DFT results

DD-r2SCAN run on monoclinic HfO2 (P21/c), As on O's site, on the O site with 4 Hf neighbours at a mean 2.20 Å, net spin 1 μB at charge +4 and 0 μB at charge +3 (remark: it has rearranged away from the named sites; one charge is never the lowest (negative U); an unsure charge correction; such values missed their lab check) finished: vertical luminescence energy for conduction-band electron capture, initial defect charge +4 = 3.69 eV, vertical photoionisation energy for electron release from charge state +3 = 5.58 eV